First-principles data

| Formula | Space group | Method | Result |
|---|---|---|---|
| Pd2CuP | No. 62 | r²SCAN | mean atoms-in-molecules (AIM) charge on Pd -0.08 e; mean atoms-in-molecules (AIM) charge on Cu 0.34 e; mean atoms-in-molecules (AIM) charge on P -0.18 e |
| Ba2SrGeO | No. 123 | r2SCAN+rVV10 | mean atoms-in-molecules (AIM) charge on Ba 1.19 e; mean atoms-in-molecules (AIM) charge on Sr 1.35 e; mean atoms-in-molecules (AIM) charge on Ge -2.23 e; mean atoms-in-molecules (AIM) charge on O -1.51 e |
| Sc6Cu7Zn16 | Fm-3m | r²SCAN | mean atoms-in-molecules (AIM) charge on Sc 1.45 e; mean atoms-in-molecules (AIM) charge on Cu -0.54 e; mean atoms-in-molecules (AIM) charge on Zn -0.30 e |
| C9H12N4O2S | C2/m | r2SCAN+rVV10 | mean atoms-in-molecules (AIM) charge on C 0.66 e; mean atoms-in-molecules (AIM) charge on H 0.14 e; mean atoms-in-molecules (AIM) charge on O -1.19 e; mean atoms-in-molecules (AIM) charge on N -1.31 e; mean atoms-in-molecules (AIM) charge on S 0.06 e |
| Sr3Rh2O7 | No. 68 | r²SCAN | mean atoms-in-molecules (AIM) charge on Sr 1.61 e; mean atoms-in-molecules (AIM) charge on Rh 1.60 e; mean atoms-in-molecules (AIM) charge on O -1.15 e |
| VHP2O7 | No. 4 | r2SCAN+U | mean atoms-in-molecules (AIM) charge on V 2.07 e; mean atoms-in-molecules (AIM) charge on H 0.67 e; mean atoms-in-molecules (AIM) charge on P 3.89 e; mean atoms-in-molecules (AIM) charge on O -1.50 e |
| KLi4AlO4 | No. 14 | r²SCAN | mean atoms-in-molecules (AIM) charge on K 0.82 e; mean atoms-in-molecules (AIM) charge on Li 0.88 e; mean atoms-in-molecules (AIM) charge on Al 2.53 e; mean atoms-in-molecules (AIM) charge on O -1.72 e |
| MoMn2P | No. 63 | r²SCAN | mean atoms-in-molecules (AIM) charge on Mo 0.45 e; mean atoms-in-molecules (AIM) charge on Mn 0.41 e; mean atoms-in-molecules (AIM) charge on P -1.26 e |
| MnIr2Te6 | No. 12 | r²SCAN | mean atoms-in-molecules (AIM) charge on Mn 0.83 e; mean atoms-in-molecules (AIM) charge on Ir -0.37 e; mean atoms-in-molecules (AIM) charge on Te -0.01 e |
| HfFe4Rh | F-43m | r²SCAN | mean atoms-in-molecules (AIM) charge on Hf 1.62 e; mean atoms-in-molecules (AIM) charge on Fe -0.19 e; mean atoms-in-molecules (AIM) charge on Rh -0.87 e |
| Fr5InCl6 | C2/m | r2SCAN+rVV10 | mean atoms-in-molecules (AIM) charge on Fr 0.86 e; mean atoms-in-molecules (AIM) charge on In 0.78 e; mean atoms-in-molecules (AIM) charge on Cl -0.85 e |
| NaTlPu2Cl8 | No. 10 | r2SCAN+U | mean atoms-in-molecules (AIM) charge on Na 0.90 e; mean atoms-in-molecules (AIM) charge on Tl 0.77 e; mean atoms-in-molecules (AIM) charge on Pu 2.08 e; mean atoms-in-molecules (AIM) charge on Cl -0.73 e |